Calculated properties

Q: What does DFT-r2SCAN give for Pt₃SrGe₂ in C2/m, no. 12?
A: The formation energy is -0.73 eV/atom.

Q: What does DFT-r2SCAN give for In₉Ni₄Y₁₁ in Cmmm, no. 65?
A: The calculated band gap is 0.00 eV.

Q: What does DFT-r2SCAN give for Nb₂TaTi₆ in Ibam, no. 72?
A: The interband ε2 (3 eV) is 21 and the interband ε2 (5 eV) is 10.

As measured, SnZnSb2 (phase not stated) has an electron mass of 0.025 m_e (300 K).
Q: What does r2SCAN+rVV10 give for chalcopyrite SnZnSb₂?
A: The electron mass (in the ab plane) is 0.027 m_e and the electron mass (along c) is 0.029 m_e.